Computed values

crystal; symmetry; case; functional; result
ordered In0.5Al0.5Bi; P-4m2; -; r2SCAN+rVV10; net spin moment 0.00 μB/atom
Br3InK; P-3; -; r2SCAN+rVV10; net spin moment 0.00 μB/atom
Be3Co4Ge; P4/mmm; (211) facet, spin-paired calculation; r2SCAN+rVV10; γ_surf 3.27 J/m2
K2NpO4; I4/mmm; (001) facet; the study of adsorption in HSE06 (starting from r2SCAN's structures); ΔE_H* (HSE06) -0.16 eV